First-principles data

compound  symmetry  case  method  remark  magnetic moment [μB per atom]
Li4Ni3TeO8  R-3m  -  DFT-r2SCAN  -  0.38
Sr2MgReO6  Fm-3m  pressure: 20 GPa  WC  -  0.00
HfTi2VO8  P2  +1.6% (010) biaxial strain, out-of-plane dimension fixed  WC  -  0.08
NiMn  Amm2  pressure: 15 GPa  DFT-PBE  -  0.00
CoNi5O6  P-3m1  -  DFT-HSE06  -  0.08
Mn2AsPS6  -  two-dimensional crystal, strained +1.5% along both in-plane axes  DFT-PBEsol  -  0.40
CrVO4  I41md  -  DFT-PBE  -  0.50
MnPtNi6  P4/mmm  -  DFT-PBE  -  0.89
Cu2P2O7  C2  same cell size and shape as Cu2V2O7  DFT-PBE  -  0.00
Nb3Mn2CoB  Fd-3m  -  DFT-PBE  -  0.63
CeLaCo2Si2  P4mm  (001) biaxial strain, ε = +0.5%  DFT-PBEsol  -  0.24
Mn2Fe2PtNi5  P4mm  +1% strain along [001], no Poisson relaxation  r²SCAN+rVV10  -  1.75
Bi2FeAlO6  Pmm2  -  DFT (LDA)  not the ground state  0.50
MnCo7  Pmm2  -  DFT (LDA)  doubtful  0.96
CdCl2-type CoCl2  -  [11-20] axis strained uniaxially by +0.8%  vdW-DF-cx  -  1.00
AgFeC2O6  R-3  [0001] axis strained uniaxially by -1%  PBE0  not the ground state  0.50